Task: estimate the DFT (PBEsol) result for a Cd_Al center (site 5 of 5) in rhombohedral RuCu₄Al₁₀ in R3̄m (3.33% Cd-doped).
Answer: a-axis lattice constant 4.065 Å, cell length c 50.42 Å, mean dopant–neighbour distance over the 4 closest atoms 2.594 Å and change in average atomic volume 0.912 %

Task: estimate the DFT (PBEsol) result for a neutral Nᵢ center in face-centered cubic ruthenium (supercell size: 27 atoms).
Answer: D(E) averaged from about 0.4 eV below to about 0.4 eV above EF 0.953 states/eV per atom